Au2In, (101) film, about 9 Å thick by HSE12 (remark: doubtful: this k-mesh is coarse for a metal) → work function 4.54 eV